DFT results

| Compound | Symmetry | Case | Theory | Remark | Result | experiment |
|---|---|---|---|---|---|---|
| Fe₂Be | I4/mcm, #140 | (312) surface | r2SCAN | - | WF 4.49 eV | - |
| β-La2WO6 | P212121 | - | r2SCAN | - | density ρ 7.40 g/cm^3; signed distance to the hull of all other phases (positive above) 7 meV/atom; cohesive energy 6.92 eV per atom | - |
| CaZn2Sb2 | P-3m1 | - | r2SCAN | - | formation energy per atom -0.57 eV per atom | - |
| BaNi₁₂Si₆ | R3̄m, #166 | - | r2SCAN | - | net magnetization 0.00 μB/atom | - |
| NaLiZnTe₂ | I4̄m2, #119 | - | r²SCAN+rVV10 | - | formation energy per atom -0.84 eV per atom | - |
| cubic perovskite CaNbO₃ | Pm3̄m, #221 | u: 3.5, double counting: following, bands: pbesol, kelvin: 600 | PBEsol+DMFT at 600 K with U = 3.5 eV, paramagnetic | - | DMFT bandgap Eg in the PM phase 0.0 eV; m*/m_DFT from DMFT 1.22; coefficient of the T-linear electronic heat capacity per formula unit in DMFT 4.1 mJ/(mol K²); maximum persistent local moment μ_loc (one Cartesian component, paramagnetic DMFT) 0.16 μ_B; maximum DMFT instantaneous local moment √⟨m_z²⟩ 1.49 μ_B | - |
| ErPSe₄ | I4₁/acd, #142 | - | r2SCAN | 4f moments left out | net magnetization 0.00 μB/atom | - |
| AgIn3As2Te2 | P-4m2 | - | r²SCAN+rVV10 | - | density ρ 5.80 g/cm^3; signed distance to the hull of all other phases (positive above) 10 meV/atom; cohesive energy 3.11 eV per atom | - |
| Cs₂Al₂O(PO₄)₂ | P1̄, #2 | - | HSE06 | - | theoretical Eg (direct) 6.81 eV; density ρ 3.38 g/cm^3; signed distance to the hull of all other phases (positive above) -52 meV/atom | Cs2Al2O(PO4)2 (triclinic): density = 3.502 g/cm³ (single crystal, calculated from X-ray cell) |
| MnCo₃Ga₄ | P4/mmm, #123 | - | r2SCAN | - | formation energy per atom -0.17 eV per atom | - |
| SrCu₂Se₂ | P3̄m1, #164 | - | AFQMC on cohesion (against r²SCAN) | - | AFQMC correction to the cohesive energy -0.12 eV per atom | - |
| PCl₂F | Pnma, #62 | - | HSE06 | - | theoretical Eg (direct) 5.31 eV | - |
| calcium dihydrogen arsenate (CaH₄As₂O₈) | P1̄, #2 | - | r2SCAN | - | shear modulus G 25 GPa; Young modulus 64 GPa | - |
| sodium orthoborate (Na₃BO₃) | P2₁/c, #14 | - | r2SCAN | - | net magnetization 0.00 μB/atom | - |
| cobalt aluminate (CoAl₂O₄) | Fd3̄m, #227 | start: HSE06 | DFT (HSE06) | - | HSE06 band gap before the G0W0 quasiparticle correction 5.11 eV | - |
| Ba₃Ni₆V₂O₈(AsO₄)₄ | P1, #1 | - | r2SCAN | - | formation energy per atom -1.96 eV per atom | - |